DFT results

amorphous Si3N4 with 4.3 NH2 and 4.3 NH per nm², reaction N-H* + Hf(NMe2)4 → N-Hf(NMe2)3* + HNMe2 (Hf(NMe2)4 = tetrakis(dimethylamido)hafnium) at a full inhibitor layer of acetic acid (bound by AcOH + NH2* → C2H3O2* + NH3; 4.3 per nm²), less one molecule per cell,, 1.16 nm² cell, gas at 10 Pa
functional: transition-state theory on optB88-vdW//r2SCAN+rVV10
remark: not checked against measurements; its edge-sharing tetrahedra may be unusually reactive; one patch of a glass that a learned potential made; the slab has a lower form; with estimated vibrations
Arrhenius activation energy of the reaction from the adsorbed state (250 °C): 1.19 eV
log10 of the rate constant of the reaction from the adsorbed state in s⁻¹ (250 °C): 1.6
log10 of the reverse rate constant in s⁻¹ (250 °C): 5.6
log10 of the reaction probability per collision (250 °C): -8.2

native copper oxide modeled as Cu₂O(100) with 5.6 bridging OH nm⁻², reaction O-H* + Ru(dmpd)2 → O-Ru(dmpd)* + Hdmpd (Ru(dmpd)2 = bis(2,4-dimethylpentadienyl)ruthenium), in-plane cell area 1.43 nm², pressure of the gas 10 Pa
functional: transition-state theory on optB88-vdW//r2SCAN+rVV10
remark: r2SCAN+rVV10 missed its lab check on sticking probabilities; the saddle may be that of another motion
Arrhenius activation energy of the reaction from the adsorbed state (250 °C): 1.03 eV
log10 of the rate constant of the reaction from the adsorbed state in s⁻¹ (250 °C): 3.2
log10 of the reverse rate constant in s⁻¹ (250 °C): 7.9
log10 of the reaction probability per collision (250 °C): -5.9

bare Cu(111), reaction HfCp(NMe2)3 → C11H22HfN3* + H* (by C-H scission; HfCp(NMe2)3 = (cyclopentadienyl)tris(dimethylamido)hafnium) at a full inhibitor layer of pyrrole (bound by pyrrole → C4H4N* + ½ H2; 4.0 per nm²), 1.48 nm² cell, gas at 10 Pa
functional: transition-state theory on r2SCAN+rVV10
remark: not checked against measurements; an unconfirmed saddle; the inhibitors move aside, over an unknown barrier; with estimated vibrations
Arrhenius activation energy of the reaction from the adsorbed state (250 °C): 0.86 eV
log10 of the prefactor of the reaction from the adsorbed state in s⁻¹ (250 °C): 12.7
log10 of the rate constant of the reaction from the adsorbed state in s⁻¹ (250 °C): 4.4
log10 of the reaction probability per collision (250 °C): -6.9

bare Mo(110) slab, reaction [CHO2]* + Mo(CO)6 → [CHO2]Mo(CO)5* + CO at a full inhibitor layer of HCOOH (bound by HCOOH → CHO2* + ½ H2; 7.2 per nm²), in-plane cell area 1.54 nm², pressure of the gas 10 Pa
functional: transition-state theory on rev-vdW-DF2//r2SCAN+rVV10
remark: not checked against measurements; with estimated vibrations
Arrhenius activation energy of the reaction from the adsorbed state (250 °C): 1.52 eV
log10 of the rate constant of the reaction from the adsorbed state in s⁻¹ (250 °C): -5.7
log10 of the reverse rate constant in s⁻¹ (250 °C): 7.8
log10 of the reaction probability per collision (250 °C): -20.3

bare TiN(100), reaction MoOF4 → MoOF3* + F* at a full inhibitor layer of butanethiol (bound by BuSH → C4H9S* + ½ H2; 5.6 per nm²), less one molecule per cell,, 1.78 nm² cell, gas at 10 Pa
functional: transition-state theory on rev-vdW-DF2//r2SCAN+rVV10
remark: not checked against measurements; from a constrained structure, not a true saddle; the adsorbed precursor is ionized, so this holds only at about one per cell; the inhibitors move aside, over an unknown barrier; the reference layer relaxed to a lower form; the top may be a constrained point on the way into the layer; with estimated vibrations
Arrhenius activation energy of the reaction from the adsorbed state (400 °C): 0.14 eV
log10 of the rate constant of the reaction from the adsorbed state in s⁻¹ (400 °C): 11.1
log10 of the forward rate per site in s⁻¹, ignoring the reverse reaction (400 °C): 3.1

a-SiO₂ (4.1 OH/nm²), reaction O-H* + Hf(NEtMe)4 → O-Hf(NEtMe)3* + HNEtMe (Hf(NEtMe)4 = tetrakis(ethylmethylamido)hafnium) at a full inhibitor layer of acetic acid (bound by AcOH + OH* → C2H3O2* + H2O; 3.4 per nm²), in-plane cell area 1.45 nm², pressure of the gas 10 Pa
functional: transition-state theory on ωB97M-V//r2SCAN+rVV10
remark: not checked against measurements; from a constrained structure, not a true saddle; one patch of a glass that a learned potential made; the slab has a lower form; with estimated vibrations
Arrhenius activation energy of the reaction from the adsorbed state (250 °C): 0.56 eV
log10 of the rate constant of the reaction from the adsorbed state in s⁻¹ (250 °C): 7.7
log10 of the reverse rate constant in s⁻¹ (250 °C): 2.8
log10 of the reaction probability per collision (250 °C): -7.7

a-Al₂O₃ (7.2 OH/nm²), reaction [C5H7O2]* + Mo(PhEt)2 → [C5H7O2]Mo(PhEt)* + PhEt (Mo(PhEt)2 = bis(ethylbenzene)molybdenum) at a full inhibitor layer of acetylacetone (enol) (bound by Hacac + OH* → C5H7O2* + H2O; 3.6 per nm²), less one molecule per cell,, in-plane cell area 1.11 nm², pressure of the gas 10 Pa
functional: transition-state theory on r2SCAN+rVV10
remark: not checked against measurements; a lower path may exist; crowded by its periodic images; from a constrained structure, not a true saddle; one patch of a glass that a learned potential made; the slab has a lower form; with estimated vibrations
Arrhenius activation energy of the reaction from the adsorbed state (250 °C): 2.97 eV
log10 of the prefactor of the reaction from the adsorbed state in s⁻¹ (250 °C): 12.2
log10 of the rate constant of the reaction from the adsorbed state in s⁻¹ (250 °C): -16.4

amorphous HfO2 with 6.7 OH per nm², reaction C3H9OSi* + H2O → C3H10OSi + OH* at a full inhibitor layer of hexamethyldisilazane (bound by SiMe3(NHSiMe3) + H* → SiC3H9* + SiC3H11N; 2.5 per nm²), 1.19 nm² cell, gas at 10 Pa
functional: transition-state theory on HSE06-D3(BJ)//r2SCAN+rVV10
remark: r2SCAN+rVV10 missed its lab check on layers' densities and losses; one patch of a glass that a learned potential made
Arrhenius activation energy of the reaction from the adsorbed state (250 °C): 0.97 eV
log10 of the rate constant of the reaction from the adsorbed state in s⁻¹ (250 °C): 3.0
log10 of the reverse rate constant in s⁻¹ (250 °C): 8.9
Arrhenius activation energy of desorption of the gaseous product (250 °C): 0.64 eV
log10 of the rate constant of desorption of the gaseous product in s⁻¹ (250 °C): 11.1
log10 of the reaction probability per collision (250 °C): -6.1

pristine C54-TiSi₂(001), reaction [C4H7O]* + Ru(tmm)(CO)3 → [C4H7O]Ru(tmm)(CO)2* + CO (Ru(tmm)(CO)3 = tricarbonyl(trimethylenemethane)ruthenium) at a full inhibitor layer of butanal (bound by butanal → C4H7O* + H*; 3.8 per nm²), less one molecule per cell,, in-plane cell area 1.57 nm², pressure of the gas 10 Pa
functional: transition-state theory on optB88-vdW//r2SCAN+rVV10
remark: not checked against measurements; a spectator ligand has slipped on or left its metal; the slab has a lower form; with estimated vibrations
Arrhenius activation energy of the reaction from the adsorbed state (250 °C): 1.75 eV
log10 of the rate constant of the reaction from the adsorbed state in s⁻¹ (250 °C): -5.4
log10 of the reverse rate constant in s⁻¹ (250 °C): 12.2
Arrhenius activation energy of desorption of the gaseous product (250 °C): 0.33 eV
log10 of the rate constant of desorption of the gaseous product in s⁻¹ (250 °C): 12.4
log10 of the reaction probability per collision (250 °C): -14.8

bare Ru(0001), reaction TiCl4 → TiCl4* (between the inhibitors) at a full inhibitor layer of butanethiol (bound by BuSH → C4H9S* + ½ H2; 5.7 per nm²), less one molecule per cell,, 1.57 nm² cell, gas at 10 Pa
functional: transition-state theory on optB88-vdW//r2SCAN+rVV10
remark: not checked against measurements; each molecule is taken to wait as the bound ion; from a constrained structure, not a true saddle; the adsorbed precursor is ionized, so this holds only at about one per cell; the inhibitors move aside, over an unknown barrier; the top may be a constrained point on the way into the layer; with estimated vibrations
Arrhenius activation energy of the reaction from the adsorbed state (250 °C): 0.76 eV
log10 of the rate constant of the reaction from the adsorbed state in s⁻¹ (250 °C): 4.8

bare W(110), reaction ZrCl4 → ZrCl3* + Cl* at a full inhibitor layer of butanethiol (bound by BuSH → C4H9* + S* + ½ H2; 2.7 per nm²), 1.48 nm² cell, gas at 10 Pa
functional: transition-state theory on r2SCAN+rVV10
remark: not checked against measurements; from a constrained structure, not a true saddle; the inhibitors move aside, over an unknown barrier; the top may be a constrained point on the way into the layer; with estimated vibrations
Arrhenius activation energy of the reaction from the adsorbed state (250 °C): 0.84 eV
log10 of the prefactor of the reaction from the adsorbed state in s⁻¹ (250 °C): 13.5
log10 of the rate constant of the reaction from the adsorbed state in s⁻¹ (250 °C): 5.4
log10 of the reverse rate constant in s⁻¹ (250 °C): 5.4
log10 of the forward rate per site in s⁻¹, ignoring the reverse reaction (250 °C): -0.2

a-TiO₂ (4.1 OH/nm²), reaction O-H* + Ru(EtCp)2 → O-Ru(EtCp)* + EtCpH (Ru(EtCp)2 = bis(ethylcyclopentadienyl)ruthenium) at a full inhibitor layer of 3-hexyne (bound by hexyne + H* → C6H11*; 2.7 per nm²), less one molecule per cell,, in-plane cell area 1.46 nm², pressure of the gas 10 Pa
functional: transition-state theory on optB88-vdW//r2SCAN+rVV10
remark: not checked against measurements; an unconfirmed saddle; one patch of a glass that a learned potential made; with estimated vibrations
Arrhenius activation energy of the reaction from the adsorbed state (250 °C): 2.04 eV
log10 of the rate constant of the reaction from the adsorbed state in s⁻¹ (250 °C): -6.9
log10 of the reverse rate constant in s⁻¹ (250 °C): 2.5
log10 of the reaction probability per collision (250 °C): -13.0

amorphous Ta2O5 with 4.7 OH per nm², reaction O-H* + Ru(tmm)(CO)3 → O-Ru(CO)3(tmm·H)* (Ru(tmm)(CO)3 = tricarbonyl(trimethylenemethane)ruthenium) at a full inhibitor layer of trimethoxy(propyl)silane (bound by Si(nPr)(OMe)3 + H* → SiC5H13O2* + CH4O; 1.6 per nm²), 1.27 nm² cell, gas at 10 Pa
functional: transition-state theory on optB88-vdW//r2SCAN+rVV10
remark: not checked against measurements; a higher saddle may lie on the way; an unconfirmed saddle; one patch of a glass that a learned potential made; the slab has a lower form; with estimated vibrations
Arrhenius activation energy of the reaction from the adsorbed state (250 °C): 1.42 eV
log10 of the rate constant of the reaction from the adsorbed state in s⁻¹ (250 °C): -0.4
log10 of the reverse rate constant in s⁻¹ (250 °C): 1.4
log10 of the forward rate per site in s⁻¹, ignoring the reverse reaction (250 °C): -6.3

Si(100)(2×1) saturated with one NH₂/H pair per dimer (all NH₂ on one side of the row), reaction aniline → NHPh* + H* (by N-H scission, opening one of the surface's Si-Si bonds), in-plane cell area 1.18 nm², pressure of the gas 10 Pa
functional: transition-state theory on HSE06-D3(BJ)//r2SCAN+rVV10
remark: r2SCAN+rVV10 missed its lab check on sticking probabilities; the saddle covers only part of the step
Arrhenius activation energy of the reaction from the adsorbed state (250 °C): 1.16 eV
log10 of the rate constant of the reaction from the adsorbed state in s⁻¹ (250 °C): 0.0
log10 of the reverse rate constant in s⁻¹ (250 °C): 0.5
log10 of the forward rate per site in s⁻¹, ignoring the reverse reaction (250 °C): -6.5